Simulation summary

Within HSE06 + spin-orbit coupling, electrons in CdBe4Te5 (I-4m2) is found to have a peak τ-scaled power factor σS²/τ at 300 K of 12 ×10¹⁰ W/(m K² s).
Within HSE06 + spin-orbit coupling, negative charge carriers (e⁻) in alpha-Al4SiC4 is found to have a peak τ-scaled power factor σS²/τ at 300 K of 8.1 ×10¹⁰ W/(m K² s), a peak τ-scaled power factor σS²/τ at 600 K of 23 ×10¹⁰ W/(m K² s) and a peak τ-scaled power factor σS²/τ at 900 K of 40 ×10¹⁰ W/(m K² s).
Within HSE06 + spin-orbit coupling, positive charge carriers (holes) in Fe4TiSi3 (P4/mmm) is found to have a peak τ-scaled power factor σS²/τ at 900 K of 57 ×10¹⁰ W/(m K² s).
Negative charge carriers (e⁻) in hexagonal Sb2Te (P-3m1) was studied in r²SCAN + spin-orbit coupling (remark: The undoped crystal's own electrons and holes change the coefficient by 10 μV/K or more up to 10¹⁹ per cm³ at 300 K, up to 10²⁰ at 600 K and up to 10²⁰ at 900 K, and the second set's often at heavier doping and lower temperature too. Those values, of which some even have their sign reversed, hang on the gap, and on giving electrons and holes the same relaxation time. r2SCAN can close a real gap), where its peak τ-scaled power factor σS²/τ at 600 K equals 88 ×10¹⁰ W/(m K² s) and its peak τ-scaled power factor σS²/τ at 900 K equals 130 ×10¹⁰ W/(m K² s).
Positive charge carriers (holes) in Ge2Sb2Se5 (P-3m1) was studied in r²SCAN + spin-orbit coupling (remark: The undoped crystal's own electrons and holes change the coefficient by 10 μV/K or more up to 10²⁰ per cm³ at 300 K, up to 10²⁰ at 600 K and up to 10²⁰ at 900 K, and the second set's often at heavier doping and lower temperature too. Those values, of which some even have their sign reversed, hang on the overlap, and on giving electrons and holes the same relaxation time. r2SCAN can close a real gap. HSE06 gives these bands no gap), where its peak τ-scaled power factor σS²/τ at 900 K equals 5.6 ×10¹⁰ W/(m K² s).
Within HSE06 + spin-orbit coupling, negative charge carriers (e⁻) in ordered MgTe0.5S0.5 (I-42d) is found to have a peak τ-scaled power factor σS²/τ at 300 K of 6.5 ×10¹⁰ W/(m K² s), a peak τ-scaled power factor σS²/τ at 600 K of 22 ×10¹⁰ W/(m K² s) and a peak τ-scaled power factor σS²/τ at 900 K of 41 ×10¹⁰ W/(m K² s).
Within r²SCAN + spin-orbit coupling, electrons in ZnS (P3m1) is found to have a peak τ-scaled power factor σS²/τ at 300 K of 1.6 ×10¹⁰ W/(m K² s), a peak τ-scaled power factor σS²/τ at 600 K of 4.7 ×10¹⁰ W/(m K² s) and a peak τ-scaled power factor σS²/τ at 900 K of 8.2 ×10¹⁰ W/(m K² s).
Positive charge carriers (holes) in Mo2WTe6 (P3m1) was studied in r²SCAN + spin-orbit coupling (remark: The undoped crystal's own electrons and holes change the coefficient by 10 μV/K or more up to 10¹⁸ per cm³ at 600 K and up to 10¹⁹ at 900 K, and the second set's often at heavier doping and lower temperature too. Those values hang on the gap, and on giving electrons and holes the same relaxation time. r2SCAN usually makes a gap too narrow. HSE06 gives these bands a gap of 0.87 eV), where its peak τ-scaled power factor σS²/τ at 300 K equals 4.0 ×10¹⁰ W/(m K² s), its peak τ-scaled power factor σS²/τ at 600 K equals 13 ×10¹⁰ W/(m K² s) and its peak τ-scaled power factor σS²/τ at 900 K equals 25 ×10¹⁰ W/(m K² s).
Negative charge carriers (e⁻) in SnCaSr (Pnma) was studied in HSE06 + spin-orbit coupling, where its maximum PF/τ at 600 K with a Seebeck coefficient of at least 100 μV/K in magnitude equals 28 ×10¹⁰ W/(m K² s).
Within HSE06 + spin-orbit coupling, holes in Na2SrP4O12 (P4/nbm) is found to have a peak τ-scaled power factor σS²/τ at 900 K of 9.0 ×10¹⁰ W/(m K² s).
Within HSE06 + spin-orbit coupling, positive charge carriers (holes) in SnMgCu2Se4 (P-42m) is found to have a maximum PF/τ at 300 K with a Seebeck coefficient of at least 100 μV/K in magnitude of 7.9 ×10¹⁰ W/(m K² s).
Negative charge carriers (e⁻) in ZnTe (P6_3mc) was studied in HSE06 + spin-orbit coupling, where its peak τ-scaled power factor σS²/τ at 600 K equals 38 ×10¹⁰ W/(m K² s) and its peak τ-scaled power factor σS²/τ at 900 K equals 71 ×10¹⁰ W/(m K² s).
Positive charge carriers (holes) in Ba3Te2O9 (P6_3/mmc) was studied in HSE06 + spin-orbit coupling, where its peak τ-scaled power factor σS²/τ at 300 K equals 13 ×10¹⁰ W/(m K² s), its peak τ-scaled power factor σS²/τ at 600 K equals 18 ×10¹⁰ W/(m K² s) and its peak τ-scaled power factor σS²/τ at 900 K equals 21 ×10¹⁰ W/(m K² s).
Positive charge carriers (holes) in ZrCu2SeS2 (C2/m) was studied in r²SCAN + spin-orbit coupling (remark: The undoped crystal's own electrons and holes change the coefficient by 10 μV/K or more up to 10¹⁸ per cm³ at 600 K and up to 10¹⁹ at 900 K, and the second set's often at heavier doping and lower temperature too. Those values hang on the gap, and on giving electrons and holes the same relaxation time. r2SCAN usually makes a gap too narrow. HSE06 gives these bands a gap of 1.23 eV), where its peak τ-scaled power factor σS²/τ at 300 K equals 7.7 ×10¹⁰ W/(m K² s).
Within HSE06 + spin-orbit coupling, positive charge carriers (holes) in pyrite FeS2 is found to have a peak τ-scaled power factor σS²/τ at 300 K of 35 ×10¹⁰ W/(m K² s), a peak τ-scaled power factor σS²/τ at 600 K of 44 ×10¹⁰ W/(m K² s) and a peak τ-scaled power factor σS²/τ at 900 K of 42 ×10¹⁰ W/(m K² s).
Positive charge carriers (holes) in Sb2Se3 (C2/m) was studied in HSE06 + spin-orbit coupling, where its peak τ-scaled power factor σS²/τ at 300 K equals 14 ×10¹⁰ W/(m K² s).
Positive charge carriers (holes) in stibnite (Sb2S3) was studied in r²SCAN + spin-orbit coupling, where its peak τ-scaled power factor σS²/τ at 900 K equals 39 ×10¹⁰ W/(m K² s).
Positive charge carriers (holes) in ZnSrOSe (P6_3mc) was studied in HSE06 + spin-orbit coupling, where its maximum PF/τ at 300 K with a Seebeck coefficient of at least 100 μV/K in magnitude equals 4.0 ×10¹⁰ W/(m K² s) and its maximum PF/τ at 600 K with a Seebeck coefficient of at least 100 μV/K in magnitude equals 17 ×10¹⁰ W/(m K² s).
Negative charge carriers (e⁻) in In2BaSe2S2 (Cccm) was studied in r²SCAN + spin-orbit coupling, where its peak τ-scaled power factor σS²/τ at 900 K equals 39 ×10¹⁰ W/(m K² s).
Within HSE06 + spin-orbit coupling, holes in CdZn4Se5 (R3m) is found to have a peak τ-scaled power factor σS²/τ at 900 K of 18 ×10¹⁰ W/(m K² s).
Within r²SCAN + spin-orbit coupling, positive charge carriers (holes) in Ba2UO10P2 (P-1) (remark: The holes are so heavy that they may hop rather than move in bands, which the calculation assumes) is found to have a peak τ-scaled power factor σS²/τ at 900 K of 1.4 ×10¹⁰ W/(m K² s).
Electrons in Hf3Ir5B2 (P4/mbm) was studied in HSE06 + spin-orbit coupling, where its peak τ-scaled power factor σS²/τ at 600 K equals 0.079 ×10¹⁰ W/(m K² s) and its peak τ-scaled power factor σS²/τ at 900 K equals 0.40 ×10¹⁰ W/(m K² s).
Within r²SCAN + spin-orbit coupling, negative charge carriers (e⁻) in β-CdP2 is found to have a peak τ-scaled power factor σS²/τ at 300 K of 8.8 ×10¹⁰ W/(m K² s), a peak τ-scaled power factor σS²/τ at 600 K of 18 ×10¹⁰ W/(m K² s) and a peak τ-scaled power factor σS²/τ at 900 K of 32 ×10¹⁰ W/(m K² s).
Within r²SCAN + spin-orbit coupling, positive charge carriers (holes) in MgBi2Se4 (R-3m) (remark: The undoped crystal's own electrons and holes change the coefficient by 10 μV/K or more up to 10¹⁸ per cm³ at 600 K and up to 10¹⁹ at 900 K, and the second set's often at heavier doping and lower temperature too. Those values, of which some even have their sign reversed, hang on the gap, and on giving electrons and holes the same relaxation time. r2SCAN usually makes a gap too narrow. HSE06 gives these bands a gap of 0.51 eV) is found to have a peak τ-scaled power factor σS²/τ at 600 K of 13 ×10¹⁰ W/(m K² s) and a peak τ-scaled power factor σS²/τ at 900 K of 35 ×10¹⁰ W/(m K² s).
Within r²SCAN + spin-orbit coupling, holes in Ba3CaSb2O9 (C2/c) (remark: The holes are so heavy that they may hop rather than move in bands, which the calculation assumes) is found to have a peak τ-scaled power factor σS²/τ at 900 K of 16 ×10¹⁰ W/(m K² s).
Within HSE06 + spin-orbit coupling, positive charge carriers (holes) in stannite InZn2CuSe4 is found to have a maximum PF/τ at 300 K with a Seebeck coefficient of at least 100 μV/K in magnitude of 7.7 ×10¹⁰ W/(m K² s).
Within r²SCAN + spin-orbit coupling, positive charge carriers (holes) in 6H-SiC is found to have a peak τ-scaled power factor σS²/τ at 600 K of 32 ×10¹⁰ W/(m K² s) and a peak τ-scaled power factor σS²/τ at 900 K of 56 ×10¹⁰ W/(m K² s).
Positive charge carriers (holes) in Sr2BaTe3 (P-3m1) was studied in HSE06 + spin-orbit coupling, where its peak τ-scaled power factor σS²/τ at 900 K equals 26 ×10¹⁰ W/(m K² s).
Within HSE06 + spin-orbit coupling, positive charge carriers (holes) in Zr4MgO9 (C2/m) (remark: The holes are so heavy that they may hop rather than move in bands, which the calculation assumes) is found to have a peak τ-scaled power factor σS²/τ at 900 K of 4.9 ×10¹⁰ W/(m K² s).
Within HSE06 + spin-orbit coupling, positive charge carriers (holes) in ZnNaAs (P4/nmm) is found to have a peak τ-scaled power factor σS²/τ at 300 K of 17 ×10¹⁰ W/(m K² s), a peak τ-scaled power factor σS²/τ at 600 K of 52 ×10¹⁰ W/(m K² s) and a peak τ-scaled power factor σS²/τ at 900 K of 84 ×10¹⁰ W/(m K² s).
Within HSE06 + spin-orbit coupling, positive charge carriers (holes) in Ga5Ca3 (Cmcm) is found to have a peak τ-scaled power factor σS²/τ at 300 K of 0.59 ×10¹⁰ W/(m K² s), a peak τ-scaled power factor σS²/τ at 600 K of 2.4 ×10¹⁰ W/(m K² s) and a peak τ-scaled power factor σS²/τ at 900 K of 5.6 ×10¹⁰ W/(m K² s).
Positive charge carriers (holes) in C11H9CuIN3O (P-1) was studied in HSE06 + spin-orbit coupling (remark: The holes are so heavy that they may hop rather than move in bands, which the calculation assumes), where its peak τ-scaled power factor σS²/τ at 300 K equals 0.41 ×10¹⁰ W/(m K² s) and its peak τ-scaled power factor σS²/τ at 600 K equals 0.26 ×10¹⁰ W/(m K² s).